First-principles data

Crystal; Symmetry; Case; Theory; Remark; Result
Mg2Sr2SiGe; Pmc21; -; B3LYP; doubtful; refractive index n (λ = 589 nm) 5.147
Ta-Rh compound Ta3Rh5; Cmmm; biaxial ε∥ = +1.2%, (010) plane; DFT-r2SCAN; -; "longest Ta bond length in the first coordination shell 3.027 angstrom; lattice strain Δd/d0 of the (010) planes -1.339 %"
Ga6AlAsSb6; R3m; at 2 GPa; OFR2; -; DOS within ~0.4 eV of EF 0.050 states/eV per atom
barium molybdenum sulfide (BaMoS3); Pm-3m; -; DFT-r2SCAN; -; ΔHf -1.31 eV atom⁻¹
Hf-V-Co compound Hf2V3Co; R-3m; pressurized to 5 GPa; DFT-r2SCAN; -; "unit-cell edge length a 5.045 angstrom; c-axis length 12.25 angstrom; mass per unit volume 10.49 g/cm³; ⟨dNN⟩ 2.649 angstrom; shortest Hf–neighbor distance in the first coordination shell 2.931 angstrom; longest Hf bond length in the first coordination shell 3.081 angstrom"
Zr2BAs; Cmcm; -; r²SCAN+SOC; -; ΔHf -0.89 eV atom⁻¹
Sr10N4SeS3; P1; -3% biaxial strain in the (010) plane, other dimensions held; AM05; -; electron effective mass 0.29 m₀
cadmium mercury zinc selenide (Cd3HgZn4Se8); R3m; pressurized to 4.5 GPa; DFT-r2SCAN; -; electron effective mass 0.10 m₀